First-principles data

Task: estimate the r2SCAN+rVV10 result for Sb2Te3 (space group C2/m).
Answer: single-crystal elastic constant C44 22.9 GPa, single-crystal elastic constant C55 15.9 GPa, single-crystal elastic constant C66 12.4 GPa, single-crystal elastic constant C15 -5.5 GPa, single-crystal elastic constant C25 12.5 GPa and single-crystal elastic constant C35 6.2 GPa